DFT results

HfZrSe4, sheet, -1.5% uniaxial strain along a shortest lattice vector by hybrid DFT (HSE06) => electron affinity 4.9 eV
molybdenum disulphide, 2D slab by PBE+D3(BJ) => electron affinity 4.1 eV
SeTeW, 2D slab, +1.2% biaxial strain in its plane by r2SCAN+rVV10 => electron affinity 3.8 eV
In6TeS2Se3, sheet, +1.2% biaxial strain in its plane by HSE06@PBE (remark: doubtful) => electron affinity 4.4 eV
Br4HgZn, 2D slab, +1.2% biaxial strain in its plane by SCAN => electron affinity 4.9 eV
lead monoxide, 2D slab, +1.5% uniaxial strain in its plane, at right angles to a shortest lattice vector by DFT (LDA) => electron affinity 2.4 eV
SnO2, sheet, +2% uniaxial strain in its plane, at right angles to a shortest lattice vector, other dimensions held by hybrid DFT (HSE06) => electron affinity 5.3 eV
GeTaVS6, sheet by DFT-PBEsol => electron affinity 5.4 eV